Formula; Case; Functional; Length of the Si-N bond to the dissociating ligand before dissociation [Å]; sum of Wiberg-Mayer bond orders to the leaving ligand; Inverse compliance constant of the breaking bond [N/m]; Total Bader charge of the departing ligand in the reactant complex [e]; Electronic dissociation energy to unrelaxed fragments [kJ mol⁻¹]
gas-phase reaction SiEt(NMe2)3 → SiEt(NMe2)2 + NMe2; -; PBE0-D3(BJ); 1.728; 0.82; 387; -0.79; 401
gas-phase reaction Si(NCO)(OMe)3 → Si(OMe)3 + NCO; -; PBE0-D3(BJ); 1.714; 0.71; 354; -0.84; 541
gas-phase reaction SiF3(NC4H8) → SiF3 + NC4H8; NC4H8: pyrrolidino; PBE0-D3(BJ); 1.667; 0.90; 532; -0.74; 447